r2SCAN, of the electrons alone, at long wavelengths gives Cs2NaNbS4 (space group I-42m) a birefringence δ of 0.011 and an optical index n of 1.949.